Computed values

Calculations on h-W2N3 with r2SCAN+rVV10 yield a formation enthalpy of -0.24 eV/atom.